Computed values

We ran PBEsol+U on NaSrPbLaTi<sub>4</sub>O<sub>12</sub> in P-42m (remark: doubtful: it includes the strain energy of another functional's geometry) and found that its ΔH<sub>mix</sub> relative to NaSr<sub>2</sub>LaTi<sub>4</sub>O<sub>12</sub> (P-42m) and NaPb<sub>2</sub>LaTi<sub>4</sub>O<sub>12</sub> (P-42m) is 1.859 meV atom⁻¹. When a neutral N interstitial in Ge3N4 in I-43d (28-atom cell) is calculated with PBEsol, the computed energy separation between the highest filled and lowest empty states is 0.121 eV. We ran LAK on a neutral vacancy on the Li sublattice (V<sub>Li</sub>) (next to 4 Ge and 4 Li) in Li<sub>2</sub>AuGe in F-43m (32-atom cell, from the pure elements) (remark: doubtful: it includes the strain energy of another functional's geometry) and found that its formation energy is 0.76 eV. We ran HSEsol on As-site P (P<sub>As</sub>) (site 7 of 8) in ordered In<sub>0.25</sub>Ga<sub>0.75</sub>As in P3m1 (1 in 24) and found that its computed widest band gap in the vicinity of the Fermi level is 0.638 eV and its computed energy separation between the highest filled and lowest empty states is 0.638 eV. Experimentally, In0.25Ga0.75As (alloy, F-43m) has a band gap of 1.18 eV (film, strained on GaAs, optical measurement).